Computed values

bixbyite In2O3 in Ia-3, P on O's site, charge +1, P relaxed off the site, no free-carrier scattering, 1e20 defects/cm³ by r2SCAN + T-matrix and Boltzmann transport (remark: this method missed its lab check on dopants that give free carriers; the defect's scattering is probably a little low) => lattice thermal conductivity at 200 K 15.3 W/(m K), lattice thermal conductivity at 400 K 7.88 W/(m K), lattice thermal conductivity at 600 K 5.55 W/(m K)
ion-pair production in the gas phase (e + IrHF → IrH⁺ + F⁻ + e) by r2SCAN-D4//ωB97X-D3(BJ) (remark: not checked against measurements; a ground state's spin is unsure) => thermochemical threshold energy at 0 K 9.61 eV
InGaZnO4 (R3m) with Lu on 25% of the Ga sites (3.1×10²¹ cm⁻³), crystal with Ga and Zn in separate layers, periodic array of neutral dopants, at the undoped r2SCAN lattice, no spin-orbit coupling by r²SCAN (remark: the same calculation in HSE06 missed its lab check) => computed change in the band gap on doping (between the host-like band edges) 0.173 eV
gaseous SnMeI3⁻, doublet, anion of: triiodo(methyl)tin by ωB97X-D3(BJ) => Sn-C distance 2.153 Å, Sn-I distance (center to ligand) 2.822 Å, C-Sn-I angle 96 degrees, smallest I-Sn-I angle 118 degrees, largest I-Sn-I angle 120 degrees
the aqueous cleavage of the Si-N bond of Si(NH2)3-NH2 (a cluster model of silicon nitride) by HF, 3 further explicit waters, etchant at 1 mol/L, associative path by B3LYP-D4/C-PCM (remark: this method missed its lab check; ωB97M-V's Si-N barriers are far below those from measured etch rates) => Gibbs energy rise at 25 °C (between the two points that set ωB97M-V's barrier) 11.8 kJ/mol
clean Ge(001)-2×1, with its top layer of Si, reaction AsH3(g) → AsH2* + H* (dissociative adsorption) at the two atoms of one dimer (bare Si and bare Si), 2.56 nm² cell by transition-state theory on r2SCAN+rVV10 (remark: this method missed its lab check on barriers) => log10 of the rate constant of crossing the barrier in s⁻¹ (from the adsorbed state, 300 °C) 8.7, log10 of the rate constant of crossing the barrier in s⁻¹ (from the adsorbed state, 400 °C) 9.3, log10 of the rate constant of crossing the barrier in s⁻¹ (from the adsorbed state, 500 °C) 9.7
Br-passivated 2×1 Si(100) surface with each dimer atom capped by a single Br, one impact of a neutral 15 eV Ar atom, incident along the normal, aimed at a point 0.1 Å from the middle of the widest gap between the top atoms, on a line that passes 1.90 Å from Si 1.2 Å below the top and 0.15 Å from Si 2.5 Å below the top, slab at 0 K, at the moment of the greatest force on the projectile by r2SCAN molecular dynamics (remark: one trajectory, not a mean) => force on the projectile 11.3 eV/Å, distance from the projectile to the nearest Si atom 1.89 Å, depth of the projectile (below the host's highest atom, negative above it) 0.76 Å
W, oxygen at an interstitial site, most stable configuration on the diffusion path by GGA-PBEsol (remark: this method missed its lab check) => lowest principal value of the elastic dipole (positive if it expands the crystal) 17.8 eV, middle principal value of the elastic dipole (positive if it expands the crystal) 19.1 eV, highest principal value of the elastic dipole (positive if it expands the crystal) 19.1 eV
amorphous InGaZnO4 with 6.9 OH groups/nm², C atom (in C4H10Al; bonded to 3 H and C; C-C 1.53 Å) of reacted AlEt3 (split into C4H10Al (on O) and C2H5 (on Ga)), θ = 0.86 nm⁻² by r2SCAN on r2SCAN+rVV10 geometries (remark: one small patch, and a learned potential made the glass; the surface is metastable, as it has a lower form; other products may be lower) => Bader charge of C (ground state) 0.01 e, Bader charge of C (with the core hole, counting its charge) -1.09 e, adsorbate's gain of Bader electrons with the core hole (which overstates the charge transfer) 0.12
tungsten impurity at the Σ5 (210)[001] symmetric tilt boundary in fcc copper, Cu-site substitution, solute areal density 7.0 nm⁻² by r2SCAN + Landauer transport (remark: this method missed its lab check on pure metals' clean boundaries; may not be converged) => specific resistance added to the clean boundary's 0.957 fΩ m², specific resistance 1.10 fΩ m², mean electron reflection probability 56.0 %, Landauer conductance per area 0.5098 ×10¹⁵ S/m²
homogeneous gas-phase protolytic reaction between WOCl4 and CH3OH producing WO(CH3O)Cl3 and HCl by transition-state theory with Eckart tunneling on ωB97M-V//ωB97X-D3(BJ) (remark: this method missed its lab check on rates) => log10 of the reaction probability per collision (100 °C, high-pressure limit) -4.4, log10 of the reaction probability per collision (200 °C, high-pressure limit) -4.5, log10 of the reaction probability per collision (300 °C, high-pressure limit) -4.6, log10 of the reaction probability per collision (400 °C, high-pressure limit) -4.6
amorphous Al2O3 with 7.2 OH/nm², gain peak (mostly the Si-O stretch of O bonded to Al and Si) in the infrared difference spectrum (after less before, reacting groups only, field normal to the surface, 20 cm-1 line width) of the step O-H* + SiMe3(NMe2) → O-SiMe3* + HNMe2, A_cell = 1.1 nm² by r2SCAN+rVV10 (remark: not checked against measurements; one small patch, and a learned potential made the glass; the product may have lower forms) => infrared intensity gained (per cell, as that of one line of the same height) 160 km/mol